According to DFT (PBEsol), TiO2 in the rutile structure with Ti partially replaced by Sc and Mo (2 and 1, respectively, in 16 formula units) (lowest arrangement found, stress-free, space group Cm) (remark: not checked against measurements; the rutile cell can't hold a distortion that may lower it; functionals give different space groups) has a calculated bandgap energy of 1.84 eV. At the rev-vdW-DF2 level, Ru(dmbd)(CO)3* → Ru(CH3C(CH)C(CH2)CH3)(CO)3* + H* on Ru(0001) at 3.8 CO per nm² precoverage (1.59 nm² cell, dmbd: 2,3-dimethylbutadiene) (remark: this method missed its lab check on clean surfaces' barriers) shows an energy of the activated complex relative to the reactant in the gas phase of -3.54 eV. At the r2SCAN+rVV10 level, a surface O atom (bonded to H and Ga, and to Al of the adsorbate; 0.2 Å below the adsorbate-free surface's top heavy atom; one of 2 alike) beside the adsorbed product of the step O-H* + AlMe2(OiPr) → O-AlMe(OiPr)* + CH4 on hydroxylated β-Ga2O3(010), with 5.8 terminal OH and 5.8 bridging OH per nm² (coverage 0.73 per nm²) (remark: the product may have lower forms) shows a d_O-H of 0.96 Å, a d_O-Ga of 1.89 Å and a length of the O-Al bond to the adsorbed species of 1.99 Å. According to HSE06 ΔSCF on r2SCAN+rVV10 geometries, a surface Si atom (bonded to 3 N, and to C and Mg of the adsorbate; 0.2 Å below the adsorbate-free surface's top heavy atom) beside reacted MgCp2 (split into C5H5Mg (on N and Si) and C5H5 (on Si)) on bare β-Si3N4(0001) (coverage 0.67 per nm²) (remark: its lab check passed, but had no case like this; the surface is metastable, as it has a lower form; other products may be lower) has a Si 2p3/2 core ionization energy (relative to the vacuum level of the surface with no adsorbate, calibrated using one experimental peak) of 107.42 eV and an EB(Si 2p3/2) − EB(substrate Si 2p3/2) of 0.61 eV. According to HSE06 hybrid DFT, a complex of a titanium-for-hafnium substitution and an aluminum-for-hafnium substitution in monoclinic hafnium dioxide [P21/c, #14] (charge 0, spin 1/2, about C1 symmetry, nucleus: Ti with 7 O at 1.89 to 2.31 Å, part of the defect, 2.24 Å from the atom with the most spin) (remark: a lower, rearranged state exists) has a local spin population from Voronoi analysis of -0.021 electrons, a net s-electron spin within the atom's projector augmented-wave sphere of -0.001 electrons, an atomic p spin population ρp (PAW sphere) of -0.002 electrons and a d contribution to the site's PAW-sphere spin magnetisation of -0.019 electrons. At the PW6B95-D3(BJ)//ωB97X-D3(BJ) level, the protonolysis reaction ZnH(C2H5)(g) + H2(g) → ZnH2(g) + C2H6(g) shows a ΔHr(T = 298 K) of -40.5 kJ mol⁻¹. According to ωB97X-D3(BJ), the reactant complex of the gas-phase abstraction Ti(N(CH3)2)2Cl2 + CH3 → Ti(N(CH3)2)2Cl + CH3Cl (doublet) has an entropy difference ΔS vs. free reactants (298 K, 1 bar) of -120.9 J/(mol K), a Ti–C distance for the extra bond between the two reactants of 3.03 Å, a Ti-C Mayer bond order (extra bond between the reactants) of 0.18, a net Hirshfeld charge on the first reactant moiety of -0.05 e and a Nα − Nβ on the first reactant fragment of 0.12. According to r2SCAN-D4/SMD//B3LYP-D4, the aqueous cleavage of the Si-Si bond of SiH(OH)-Si on an edge of a ten-atom cage cut from silicon and capped with H, as on a (100) face (a cluster model of silicon) by F⁻ with NH4⁺ (3 further explicit waters, etchant at 1 mol/L, its parts already together, associative path) (remark: this method missed its lab check; the change with temperature is unreliable; B3LYP-D4 and ωB97M-V disagree, so the saddle may be misplaced) has a log10 of the Eyring rate constant per bond (s⁻¹) at 80 °C and 1 M preassociated etchant of 4.0. At the r2SCAN meta-GGA level, a Zn atom (bonded to 4 O; 3.12 Å from the defect) at interstitial H (charge +1; as a hydroxyl; nearest metals In at 2.7 Å, In at 2.8 Å, Zn at 2.8 Å, Zn at 2.8 Å and Ga at 3.1 Å) in In-Ga-Zn oxide (amorphous, 2:1:3 metal atomic ratio) (remark: not checked against measurements; a learned potential made the glass; includes a lasting rearrangement of the glass; without the cell's charged background, about 0.2 eV higher per unit of positive charge; with the core hole its sign may differ) shows an initial-state ΔBE(Zn 1s) vs. the Zn mean in the defect-free film of 0.32 eV and a Zn 1s binding energy shift in the initial-state approximation, relative to the same atom without the defect of 0.06 eV. According to r2SCAN+rVV10, an antiparallel MgBr2 homobilayer with the stacking sequence AbC CbA (sites lettered from the bottom, anions in capitals) (remark: not checked against measurements) has a stacking energy ΔE_stack relative to the AbC AcB registry of 50.86 meV per unit cell and a van der Waals gap (distance between facing atomic planes) of 3.904 Å. According to r2SCAN+rVV10, an individual Zn adatom at the Cu(111) B-step with triangular microfacets (remark: this method missed its lab check on barriers) has a migration barrier on the upper terrace, by hopping of 0.050 eV, an energy barrier for hops parallel to the step, at its lower edge of 0.308 eV, a descent saddle-point energy for the hop mechanism, relative to the upper-edge adsorption site of 0.281 eV, an Ehrlich–Schwöbel barrier via hopping (saddle-point energy at the step minus that on the terrace) of 0.225 eV, a step-edge exchange barrier for downward transport, referenced to the adatom at the upper edge of 0.207 eV and a step-edge (Ehrlich–Schwoebel) barrier for interlayer exchange, descent saddle minus terrace saddle of 0.151 eV. According to r2SCAN meta-GGA, Ta on V's site in V2N [P-31m] has a partial charge on tantalum from Bader analysis of 0.87 e, a local magnetic moment on Ta of 0 Bohr magnetons, a relaxation volume of 5.0 Å³ and a minimum Ta-N distance of 2.06 Å. At the HSE06 hybrid DFT level, W on In's site in InGaZnO4 [P2/m] (Ga and Zn ordered in rows, charge +2, spin 1/2, on the In site with 6 O at a mean 2.19 Å, about Ci symmetry, nucleus: O with 1 Ga at 2.03 Å, 1 W at 2.04 Å and 2 In at 2.29 to 2.30 Å, 2.04 Å from the atom with the most spin, mean of 2 alike) (remark: sensitive to the k-mesh) shows a ¹⁷O isotropic hyperfine coupling constant of -1.46 MHz, a ¹⁷O dipolar hyperfine coupling T (A∥ = a_iso + 2T) of -4.03 MHz, an electric quadrupole interaction constant eQV_zz/h of O-17 of 1.44 MHz, a η of 0.84, a local spin population from Voronoi analysis of 0.036 electrons and an atomic p spin population ρp (PAW sphere) of 0.004 electrons. At the PBEsol on r2SCAN geometries level, a scandium-for-tungsten substitution in tungsten semicarbide (W2C) [P-31m, #162] (remark: not checked against measurements) shows a solution energy of Sc relative to bulk Sc and bulk W of -1.46 eV. According to r2SCAN+rVV10 on rescaled rev-vdW-DF2 geometries, a single Zr-for-Mo substitution 1.7 Å deep in the Si-terminated (10-11) slab of hexagonal MoSi2 (remark: the same calculation in rev-vdW-DF2 missed its lab check on pure metals) has an E_sub (Zr replacing Mo, solid Zr and Mo as references) of -0.56 eV and an E_segr from a like site at 4.6 Å depth to this site (negative if exothermic) of -0.86 eV. At the RPBE on r2SCAN geometries level, migration of the gallium interstitial in cobalt disilicide (CoSi2) [Fm-3m, #225] (remark: not checked against measurements; a lower, disordered structure isn't counted) shows an Em in the (010) plane of 2.64 eV, an activation energy for migration in three dimensions of 2.73 eV and a transition-state solution energy of Ga, highest saddle, vs. elemental bulk Ga of 4.36 eV. According to rev-vdW-DF2//r2SCAN+rVV10, adsorbed CO on Ge(111):Cl with every surface Ge site bearing one Cl (coverage 0.80 per nm², intact) (remark: not checked against measurements) has an adsorption energy (negative if bound) of -0.08 eV. At the r2SCAN+rVV10 level, the reaction Si-O + HCl → Si-Cl + H-O of one molecule with one Si-O bond in amorphous SiO2 of low density (at one 1.64 Å bond picked for a low product, with the attacked Si bonded to 4 O, and the leaving O to 2 Si at an angle of 134° to the bond) (remark: the glass is a bond-switching model; rough, as the saddle's unstable mode wasn't resolved) shows a ZPE correction to the barrier measured from the separated reactants (free gas and empty glass) of 0.09 eV. According to rev-vdW-DF2, the band of the symmetric Si-H stretch of SiH3 bonded to Ge (one mode per cell) at the reacting site after the step SiH3CH3(g) → SiH3* + CH3* (at the two atoms of one dimer (bare Si and bare Ge)) on otherwise H-covered Si(001)-2×1 (2.4 nm² cell) (remark: not checked against measurements; the product may have lower forms) has an IR intensity per cell from the dynamic dipole normal to the surface of 30 km/mol. According to r2SCAN on HSE06 geometries, a complex of a fluorine-for-oxygen substitution and a fluorine-for-oxygen substitution in cubic yttrium(III) oxide [Ia-3, #206] (charge +1, spin 1/2, about C1 symmetry, nucleus: F with 4 Y at 2.29 to 2.42 Å, part of the defect, 2.42 Å from the atom with the most spin) (remark: this charge is never the stable one; in a test radical the isotropic part was over 25% off the all-electron value) has a Fermi contact hyperfine constant for ¹⁹F of 202 MHz and a ¹⁹F axial hyperfine parameter (A∥ − a_iso)/2 of 29.6 MHz. At the r2SCAN+rVV10 level, the etch step CH3Cl(g) → CH3 (on 1 Ge) + Cl (on 1 Si) (CH3Cl breaking its C-Cl bond) on Si0.5Ge0.5(100)-p(2×2) buckled-dimer surface, no adsorbates (1.22 nm² cell) (remark: not checked against measurements; one random arrangement of the alloy) shows a pre-reaction adsorption energy (negative = favorable) of -0.65 eV and a reaction energy from separated reactants to product of -2.81 eV. According to rev-vdW-DF2 on r2SCAN+rVV10 geometries, the reaction Ge-O + HBr → Ge-Br + H-O of one molecule with one Ge-O bond in non-crystalline GeO2 (lowest found in a search over such bonds) (remark: barely checked against measurements; a learned potential made the glass; probably about 0.2 eV too low, to judge by coupled cluster on molecules; the attacked bond doesn't fully break; a higher saddle may lie on the way) has a transition-state energy relative to the gas-phase molecule and pristine glass of -0.03 eV. According to r2SCAN meta-GGA, hexagonal AlN (P63mc) in which O substitutes for 1.39% of the N (dopant concentration 6.7×10²⁰ cm⁻³) (periodic array of neutral dopants, at the undoped r2SCAN lattice) (remark: not checked against measurements) has a SOC-induced change in EF − E_CBM (undoped host, rigid-band approximation, same electron concentration) of 0.000 eV. At the r2SCAN ΔSCF on r2SCAN+rVV10 geometries level, a Br atom (bonded to Si of the surface) of reacted TiBr4 (split into Br3Ti (on Ni and Si) and Br (on Si)) on bare NiSi(010), in the setting Pnma, whose b is the shortest axis (coverage 0.89 per nm²) (remark: not checked against measurements; the thin slab distorts; the surface is metastable, as it has a lower form; other products may be lower) shows a Br 3d5/2 binding energy shift relative to Br bonded to Ti in gas-phase TiBr4 (work function of the adsorbate-free surface added) of -2.47 eV, a Br 3d5/2 BE shift, initial-state part (adsorbate-free surface WF added, reference: Br bonded to Ti in gas-phase TiBr4) of -0.48 eV and a Br 3d5/2 BE shift due to final-state effects, referenced to Br bound to Ti in TiBr4 vapor (WF of the adsorbate-free surface added to the BE) of -1.99 eV.